DFT results

[DFT-r2SCAN] LaPtIn6 in P4/mmm: ε′(633 nm) = -2.3, imaginary dielectric function ε_2(633 nm) = 28
[DFT-r2SCAN] AgCrO4 in P21/c: electric field gradient V_zz at Ag = 3.72 ×10²¹ V/m², EFG asymmetry (Ag) = 0.49, electric field gradient V_zz at Cr = 6.48 ×10²¹ V/m², EFG asymmetry (Cr) = 0.21, abs(C_Q) for Cr = 23.5 MHz, frequency of the uppermost Cr NQR line = 11.8 MHz